C49 TiSi2 (Cmcm), (001) surface, 8.9 Å film by DFT-LDA → D(E) averaged from about 0.2 eV below to about 0.2 eV above E$_F$ 0.368 states/eV per atom
Zr2CO (R-3m), (10-10) surface, 3.8 Å film by DFT (PBE) → D(E) averaged from about 0.2 eV below to about 0.2 eV above E$_F$ 0.587 states/eV per atom
tetragonal Ru$_2$HgSi (P4/mmm), (110)-oriented surface, 8.3 Å slab by DFT (PBEsol) → D(E) averaged from about 0.2 eV below to about 0.2 eV above E$_F$ 1.049 states/eV per atom
rhombohedral AuInSn (R-3m), (11-20)-oriented surface, 4.7 Å slab by DFT (PBE) (remark: doubtful) → D(E) averaged from about 0.2 eV below to about 0.2 eV above E$_F$ 0.489 states/eV per atom
rhombohedral TiWC$_2$ (R-3m) by DFT (PBE) → D(E) averaged from about 0.2 eV below to about 0.2 eV above E$_F$ 0.301 states/eV per atom, mean Fermi velocity ⟨v$_F$⟩ 6.188 10⁵ m/s
cubic Mn$_2$IrGe (F-43m), (110)-oriented surface, 6.2 Å slab by DFT-LDA (remark: doubtful) → D(E) averaged from about 0.2 eV below to about 0.2 eV above E$_F$ 1.066 states/eV per atom, spin polarization near the Fermi level -2.89 %, largest atomic spin magnetic moment 3.188 μ_B
ditantalum silicide, (101) film, ≈10 Å thick, Si → Zr substitution at the outermost Si sites by DFT (PBEsol) → D(E) averaged from about 0.2 eV below to about 0.2 eV above E$_F$ 0.703 states/eV per atom
rhombohedral ordered Ta$_{0.5}$Nb$_{0.5}$C (R-3m) by DFT (PBE) → D(E) averaged from about 0.2 eV below to about 0.2 eV above E$_F$ 0.345 states/eV per atom, mean Fermi velocity ⟨v$_F$⟩ 7.506 10⁵ m/s